Computed values

Formula & Space group & Case & Method & Remark & Result \\
\hline
ScAl₂ & Fd3̄m, No. 227 & freestanding 2.4-nm-thick (111)-oriented thin film, 21 atomic layers, both faces Al-terminated and cut 1.64 Å above the next Sc layer & PBEsol on rescaled r2SCAN geometries & not checked against measurements & excess energy over the bulk crystal (0 K, surplus atoms referred to Al metal) 0.100 eV/atom; excess energy per nominal surface area (0 K, surplus atoms referred to Al metal) 1.07 J/m² \\
HfSiO4 & I41/amd & Sb on Hf's site, net spin 0 μB at charge -3 and 1 μB at charge -4 & DFT (r2SCAN) & one charge is never the lowest (negative U); from an extrapolated curve; such values missed their lab check & relaxation energy (charge -4, from the geometry of charge -3) 1.17 eV; Huang Rhys factor (charge -4, from the geometry of charge -3) 38 \\